Computed values

r²SCAN gives La3Pd [Pnma] a mean Bader basin volume (La) of 32.4 Å³ and a mean Bader basin volume (Pd) of 31.7 Å³. r²SCAN predicts that NpOs2Si2 [I4/mmm] has a mean Bader basin volume (Np) of 19.5 Å³, a mean Bader basin volume (Os) of 20.6 Å³ and a mean Bader basin volume (Si) of 11.9 Å³.